compound & symmetry & functional & result \\
\hline
SrScZn4 & Pmmm, orthorhombic & HSE06 & lowest optical phonon frequency at Γ (imaginary shown as negative) 81.67 cm^-1 \\
MgTaSb & P4/nmm, tetragonal & MS-B86bl & ΔHf -0.15 eV/atom \\